Simulation summary

At the PBEsol on r2SCAN+rVV10 geometries level, paired Sc_Ga substituents at the 180° DW on (21-30) in wz-GaN (an IDB* broken by a kink at every 2.5 cells, which steps forward by shifting these kinks along, carrying one defect of charge 0 on every 87 Å² of wall, placed at (0.333, 0.667, 0) and (-0.667, -0.333, 0) in the cell of the non-polar parent) (remark: not checked against measurements) shows an overall DW propagation barrier across the defect site (easier direction) of 1.214 eV, an overall activation energy for the domain wall to cross the defect, harder direction of 1.214 eV and a total barrier to moving the same area of domain wall with no defect present of 1.095 eV. According to HSE06 on r2SCAN+rVV10 geometries, the Mg_Al–Hf_Al defect pair at the (21-30) 180° domain wall in wurtzite AlN (an IDB* broken by a kink at every 2.5 cells, which steps forward by shifting these kinks along, carrying one defect of charge 0 on every 82 Å² of wall, placed at (0.333, 0.667, 0) and (-0.333, 0.333, -0.5) in the cell of the non-polar parent) (remark: not checked against measurements) has an overall DW propagation barrier across the defect site (easier direction) of 1.107 eV, an overall activation energy for the domain wall to cross the defect, harder direction of 1.238 eV and a total barrier to moving the same area of domain wall with no defect present of 1.011 eV. According to r2SCAN on r2SCAN+rVV10 geometries, Al_Hf–V_O complex at the 180° (100) domain wall in orthorhombic Pca2_1 HfO2 (with the tetragonal pattern reversed and the polar layers in register, charge +1, defect at (0, 0, 0) and (0.25, -0.25, 0.25) of the non-polar parent's cell, 3-fold O site, one defect per 51 Å² of wall, wall moving with oxygen crossing the cation plane) (remark: not checked against measurements; the defect changes its form as the wall passes; a layer can be half reversed, so the wall's places are only nominal; the wall slides freely from some places; uncorrected for its images' field, which can attract the wall) has an overall DW propagation barrier across the defect site (easier direction) of 1.197 eV and an overall activation energy for the domain wall to cross the defect, harder direction of 1.405 eV. According to PBEsol on r2SCAN+rVV10 geometries, a vacancy of oxygen at the 180-degree domain wall on (100) in polar orthorhombic (Pca21) HfO2 (with the tetragonal pattern reversed and the polar layers in register, charge +1, defect at (0.25, 0.75, 0.25) of the non-polar parent's cell, 3-fold O site, one defect per 51 Å² of wall, wall moving with oxygen crossing the cation plane) (remark: not checked against measurements; the wall slides freely from some places; uncorrected for its images' field, which can attract the wall) has an overall DW propagation barrier across the defect site (easier direction) of 0.676 eV and an overall activation energy for the domain wall to cross the defect, harder direction of 0.693 eV.